crystal; case; method; remark; result
amorphous indium zinc oxide with an atomic In:Zn ratio of 1:5; "In atom (bonded to 4 O; 3.35 Å from the defect) at an O vacancy holding one H (charge +1; as H on metal; the missing O was bonded to 2 In and 1 Zn; nearest metals Zn at 2.0 Å, In at 2.1 Å, In at 2.5 Å, Zn at 2.8 Å and Zn at 3.2 Å)"; r2SCAN; "such values missed their lab check, which had only other elements; a learned potential made the glass"; "quadrupole coupling C_Q of ¹¹⁵In 200 MHz; field-gradient asymmetry η 0.51"
amorphous In-Zn oxide (In:Zn = 5:1); "In atom (bonded to 5 O; 3.62 Å from the defect) at an O vacancy with one H 2.3 Å away (charge -1; as H on metal; the missing O was bonded to 1 In and 2 Zn; the metals nearest to the vacant site are Zn at 1.5 Å, Zn at 1.6 Å, In at 1.8 Å, In at 3.0 Å and In at 3.7 Å)"; LAK on r2SCAN geometries; "such values missed their lab check, which had only other elements; a learned potential made the glass; it may ionize in a larger cell; metals trap two of the electrons, and in HSE06 such forms are almost never as stable as charge +1"; quadrupole coupling C_Q of ¹¹⁵In 112 MHz
amorphous In-Ga-Zn oxide (In:Ga:Zn = 5:1:6); "In atom (bonded to 5 O; 2.95 Å from the defect) at interstitial H (charge +1; as a hydroxyl; nearest metals Zn at 2.4 Å, Ga at 2.5 Å, In at 2.7 Å, In at 2.7 Å and In at 3.0 Å)"; r2SCAN; "such values missed their lab check, which had only other elements; a learned potential made the glass; includes a lasting rearrangement of the glass"; "quadrupole coupling C_Q of ¹¹⁵In 263 MHz; field-gradient asymmetry η 0.78"
non-crystalline In–Ga–Zn oxide with [In]:[Ga]:[Zn] = 3:1:2; "In atom (bonded to 6 O; 3.58 Å from the defect) at an O vacancy with one H 2.3 Å away (charge -1; as H on metal; the missing O was bonded to 3 In and 1 Ga; the metals nearest to the vacant site are Ga at 1.8 Å, In at 2.1 Å, In at 2.3 Å, In at 2.7 Å and Zn at 3.0 Å)"; r2SCAN; "such values missed their lab check, which had only other elements; a learned potential made the glass; the structure isn't a minimum in HSE06; it may ionize in a larger cell; metals trap two of the electrons, and in HSE06 such forms are almost never as stable as charge +1"; "quadrupole coupling C_Q of ¹¹⁵In 208 MHz; field-gradient asymmetry η 0.85"
amorphous In-Ga-Zn oxide (In:Ga:Zn = 2:1:1); "In atom (bonded to 7 O; 2.95 Å from the defect) at interstitial H (charge -1; as a hydroxyl; nearest metals Ga at 2.2 Å, Zn at 2.3 Å, In at 2.4 Å, In at 3.0 Å and In at 3.0 Å)"; HSE06 on r2SCAN geometries; "such values missed their lab check, which had only other elements; a learned potential made the glass; it may ionize in a larger cell; metals trap two of the electrons, and in HSE06 such forms are almost never as stable as charge +1"; quadrupole coupling C_Q of ¹¹⁵In -339 MHz
non-crystalline In–Ga–Zn oxide with [In]:[Ga]:[Zn] = 2:1:3; "In atom (bonded to 5 O; 3.76 Å from the defect) at interstitial H (charge -1; as H on metal; nearest metals Zn at 1.5 Å, Zn at 1.8 Å, Zn at 1.9 Å, Zn at 2.9 Å and Zn at 3.4 Å)"; HSE06 on r2SCAN geometries; "such values missed their lab check, which had only other elements; a learned potential made the glass; usually not the lowest form at this charge; includes a lasting rearrangement of the glass; the sign means little, as η is near 1"; quadrupole coupling C_Q of ¹¹⁵In -310 MHz
amorphous indium gallium oxide with an atomic In:Ga ratio of 2:1; "In atom (bonded to 6 O; 3.86 Å from the defect) at an O vacancy holding one H (charge -1; as H on metal; the missing O was bonded to 2 In and 2 Ga; nearest metals In at 1.9 Å, Ga at 1.9 Å, Ga at 2.1 Å, In at 2.6 Å and Ga at 3.5 Å)"; HSE06 on r2SCAN geometries; "such values missed their lab check, which had only other elements; a learned potential made the glass; metals trap two of the electrons, and in HSE06 such forms are almost never as stable as charge +1"; quadrupole coupling C_Q of ¹¹⁵In 176 MHz
non-crystalline In–Ga–Zn oxide with [In]:[Ga]:[Zn] = 10:1:1; "In atom (bonded to 5 O; 3.65 Å from the defect) at an O vacancy (charge 0; the missing O was bonded to 2 In, 1 Ga and 1 Zn; nearest metals In at 1.4 Å, Ga at 1.7 Å, In at 2.5 Å, Zn at 2.6 Å and In at 3.5 Å)"; LAK on r2SCAN geometries; "such values missed their lab check, which had only other elements; a learned potential made the glass"; quadrupole coupling C_Q of ¹¹⁵In 189 MHz
amorphous In-Zn oxide (In:Zn = 1:2); In atom (bonded to 5 O at 2.09 to 2.26 Å), defect-free, quenched sample 7; HSE06 on r2SCAN geometries; "such values missed their lab check, which had only other elements; a learned potential made the glass"; quadrupole coupling C_Q of ¹¹⁵In -100 MHz
non-crystalline In–Ga–Zn oxide with [In]:[Ga]:[Zn] = 3:1:1; "In atom (bonded to 5 O; to 6 O without the defect; 2.24 Å from the defect) at an O vacancy with one H 2.9 Å away (charge -1; as H on metal; the missing O was bonded to 2 In, 1 Ga and 1 Zn; the metals nearest to the vacant site are Ga at 1.4 Å, In at 2.0 Å, In at 2.2 Å, Zn at 2.4 Å and Ga at 3.2 Å)"; HSE06 on r2SCAN geometries; "such values missed their lab check, which had only other elements; a learned potential made the glass; the structure isn't a minimum in HSE06; it may ionize in a larger cell; metals trap two of the electrons, and in HSE06 such forms are almost never as stable as charge +1"; quadrupole coupling C_Q of ¹¹⁵In -241 MHz
a-In₂O₃; "In atom (bonded to 4 O and 1 H; to 5 O without the defect; 2.37 Å from the defect) at an O vacancy holding one H (charge +1; as H on metal; the missing O was bonded to 4 In; nearest metals In at 2.0 Å, In at 2.3 Å, In at 2.4 Å, In at 2.8 Å and In at 4.0 Å)"; LAK on r2SCAN geometries; "such values missed their lab check, which had only other elements; a learned potential made the glass"; quadrupole coupling C_Q of ¹¹⁵In -234 MHz
a-InGaZnO₄; "In atom (bonded to 5 O and 1 H; to 5 O without the defect; 2.17 Å from the defect) at interstitial H (charge -1; as H on metal; nearest metals In at 1.8 Å, In at 2.2 Å, Zn at 2.4 Å, Ga at 3.1 Å and Ga at 3.3 Å)"; LAK on r2SCAN geometries; "such values missed their lab check, which had only other elements; a learned potential made the glass; usually not the lowest form at this charge; includes a lasting rearrangement of the glass"; quadrupole coupling C_Q of ¹¹⁵In 218 MHz
amorphous In-Ga oxide (In:Ga = 3:1); "In atom (bonded to 5 O; 3.82 Å from the defect) at an O vacancy (charge 0; the missing O was bonded to 4 In; nearest metals In at 1.7 Å, In at 2.2 Å, In at 2.4 Å, In at 2.8 Å and In at 3.3 Å)"; LAK on r2SCAN geometries; "such values missed their lab check, which had only other elements; a learned potential made the glass; it may ionize in a larger cell"; quadrupole coupling C_Q of ¹¹⁵In 360 MHz
amorphous indium gallium oxide with an atomic In:Ga ratio of 1:1; "In atom (bonded to 6 O; to 5 O without the defect; 2.47 Å from the defect) at interstitial H (charge -1; as a hydroxyl; nearest metals Ga at 2.4 Å, In at 2.5 Å, In at 2.6 Å, Ga at 3.1 Å and In at 3.2 Å)"; r2SCAN; "such values missed their lab check, which had only other elements; a learned potential made the glass; metals trap two of the electrons, and in HSE06 such forms are almost never as stable as charge +1; includes a lasting rearrangement of the glass; the sign means little, as η is near 1"; "quadrupole coupling C_Q of ¹¹⁵In -180 MHz; field-gradient asymmetry η 0.94"
non-crystalline In–Ga–Zn oxide with [In]:[Ga]:[Zn] = 4:1:1; In atom (bonded to 6 O at 2.07 to 2.36 Å), defect-free, quenched sample 6; HSE06 on r2SCAN geometries; "such values missed their lab check, which had only other elements; a learned potential made the glass; the sign means little, as η is near 1"; quadrupole coupling C_Q of ¹¹⁵In -151 MHz
amorphous indium zinc oxide with an atomic In:Zn ratio of 1:1; In atom (bonded to 5 O at 2.07 to 2.20 Å), defect-free, quenched sample 5; HSE06 on r2SCAN geometries; "such values missed their lab check, which had only other elements; a learned potential made the glass"; quadrupole coupling C_Q of ¹¹⁵In -86 MHz
non-crystalline In–Ga–Zn oxide with [In]:[Ga]:[Zn] = 3:2:1; In atom (bonded to 5 O at 2.06 to 2.25 Å), defect-free, quenched sample 5; HSE06 on r2SCAN geometries; "such values missed their lab check, which had only other elements; a learned potential made the glass"; quadrupole coupling C_Q of ¹¹⁵In 287 MHz
non-crystalline In–Ga–Zn oxide with [In]:[Ga]:[Zn] = 4:2:3; "In atom (bonded to 6 O; to 5 O without the defect; 3.67 Å from the defect) at an O vacancy holding two H (charge 0; as two H on metals; the missing O was bonded to 1 In, 1 Ga and 2 Zn; nearest metals Ga at 1.6 Å, Zn at 1.9 Å, In at 2.5 Å, Zn at 2.7 Å and Zn at 3.4 Å)"; r2SCAN; "such values missed their lab check, which had only other elements; a learned potential made the glass"; "quadrupole coupling C_Q of ¹¹⁵In 354 MHz; field-gradient asymmetry η 0.49"
amorphous In-Zn oxide (In:Zn = 2:1); In atom (bonded to 6 O at 2.12 to 2.30 Å) (the higher in coupling of 2 such), defect-free, quenched sample 8; HSE06 on r2SCAN geometries; "such values missed their lab check, which had only other elements; a learned potential made the glass"; quadrupole coupling C_Q of ¹¹⁵In 201 MHz
non-crystalline In–Ga–Zn oxide with [In]:[Ga]:[Zn] = 2:3:1; In atom (bonded to 5 O at 2.09 to 2.21 Å), defect-free, quenched sample 7; r2SCAN; "such values missed their lab check, which had only other elements; a learned potential made the glass"; "quadrupole coupling C_Q of ¹¹⁵In 264 MHz; field-gradient asymmetry η 0.69"
non-crystalline In–Ga–Zn oxide with [In]:[Ga]:[Zn] = 1:1:2; "In atom (bonded to 5 O; to 6 O without the defect; 3.88 Å from the defect) at an O vacancy with one H 4.8 Å away (charge -1; as H on metal; the missing O was bonded to 1 In and 2 Zn; the metals nearest to the vacant site are In at 1.4 Å, Zn at 2.0 Å, Zn at 2.5 Å, Zn at 3.1 Å and Zn at 3.3 Å)"; HSE06 on r2SCAN geometries; "such values missed their lab check, which had only other elements; a learned potential made the glass; metals trap two of the electrons, and in HSE06 such forms are almost never as stable as charge +1"; quadrupole coupling C_Q of ¹¹⁵In 282 MHz
non-crystalline In–Ga–Zn oxide with [In]:[Ga]:[Zn] = 1:2:1; "In atom (bonded to 5 O; 3.23 Å from the defect) at an O vacancy with one H 3.3 Å away (charge -1; as H on metal; the missing O was bonded to 2 Ga and 1 Zn; the metals nearest to the vacant site are In at 1.5 Å, Ga at 1.8 Å, Zn at 2.1 Å, In at 3.2 Å and Ga at 3.3 Å)"; LAK on r2SCAN geometries; "such values missed their lab check, which had only other elements; a learned potential made the glass; metals trap two of the electrons, and in HSE06 such forms are almost never as stable as charge +1"; quadrupole coupling C_Q of ¹¹⁵In 236 MHz
amorphous indium gallium oxide with an atomic In:Ga ratio of 1:2; "In atom (bonded to 6 O; 3.18 Å from the defect) at an O vacancy holding one H (charge -1; as H on metal; the missing O was bonded to 2 Ga; nearest metals Ga at 1.4 Å, Ga at 1.7 Å, Ga at 2.6 Å, In at 2.9 Å and In at 3.5 Å)"; HSE06 on r2SCAN geometries; "such values missed their lab check, which had only other elements; a learned potential made the glass; metals trap two of the electrons, and in HSE06 such forms are almost never as stable as charge +1"; quadrupole coupling C_Q of ¹¹⁵In 121 MHz
non-crystalline In–Ga–Zn oxide with [In]:[Ga]:[Zn] = 1:4:1; In atom (bonded to 6 O at 2.04 to 2.35 Å), defect-free, quenched sample 6; r2SCAN; "such values missed their lab check, which had only other elements; a learned potential made the glass; the sign means little, as η is near 1"; "quadrupole coupling C_Q of ¹¹⁵In -167 MHz; field-gradient asymmetry η 0.97"
amorphous indium gallium oxide with an atomic In:Ga ratio of 1:5; "In atom (bonded to 6 O; 2.56 Å from the defect) at interstitial H (charge +1; as a hydroxyl; nearest metals Ga at 2.2 Å, Ga at 2.5 Å, In at 2.6 Å, Ga at 2.8 Å and Ga at 3.0 Å)"; r2SCAN; "such values missed their lab check, which had only other elements; a learned potential made the glass"; "quadrupole coupling C_Q of ¹¹⁵In 67 MHz; field-gradient asymmetry η 0.68"
amorphous In-Ga-Zn oxide (In:Ga:Zn = 5:1:3); "In atom (bonded to 5 O and 1 H; to 5 O without the defect; 2.31 Å from the defect) at an O vacancy with one H 3.7 Å away (charge +1; as H on metal; the missing O was bonded to 3 In and 1 Zn; the metals nearest to the vacant site are Zn at 1.6 Å, In at 2.1 Å, In at 2.6 Å, Zn at 3.0 Å and In at 3.0 Å)"; LAK on r2SCAN geometries; "such values missed their lab check, which had only other elements; a learned potential made the glass"; quadrupole coupling C_Q of ¹¹⁵In 307 MHz
non-crystalline In–Ga–Zn oxide with [In]:[Ga]:[Zn] = 1:1:4; "In atom (with a share of the trapped electrons; neighbours O at 2.05, 2.13, 2.18 and 2.19 Å; nearest metal Zn at 2.84 Å; 6.68 Å from the defect) at interstitial H (charge -1; as a hydroxyl; nearest metals Zn at 2.5 Å, Zn at 2.5 Å, Zn at 2.5 Å, Zn at 2.8 Å and Ga at 3.2 Å)"; HSE06 on r2SCAN geometries; "such values missed their lab check, which had only other elements; a learned potential made the glass; it may ionize in a larger cell; metals trap two of the electrons, and in HSE06 such forms are almost never as stable as charge +1"; "quadrupole coupling C_Q of ¹¹⁵In 198 MHz; field-gradient asymmetry η 0.29"
non-crystalline In–Ga–Zn oxide with [In]:[Ga]:[Zn] = 2:1:2; "In atom (bonded to 5 O; 3.76 Å from the defect) at an O vacancy (charge 0; the missing O was bonded to 1 In, 1 Ga and 1 Zn; nearest metals Ga at 1.6 Å, In at 1.6 Å, Zn at 2.0 Å, In at 3.3 Å and Zn at 3.4 Å)"; HSE06 on r2SCAN geometries; "such values missed their lab check, which had only other elements; a learned potential made the glass"; quadrupole coupling C_Q of ¹¹⁵In -168 MHz
amorphous indium zinc oxide with an atomic In:Zn ratio of 1:3; "In atom (neighbours O at 2.05, 2.17, 2.19, 2.27 and 2.29 Å; nearest metal Zn at 2.96 Å; 3.04 Å from the defect) at interstitial H (charge +1; as a hydroxyl; nearest metals Zn at 2.3 Å, Zn at 2.5 Å, In at 2.8 Å, In at 2.8 Å and In at 3.0 Å)"; LAK on r2SCAN geometries; "such values missed their lab check, which had only other elements; a learned potential made the glass; includes a lasting rearrangement of the glass; the sign means little, as η is near 1"; "quadrupole coupling C_Q of ¹¹⁵In 188 MHz; field-gradient asymmetry η 1"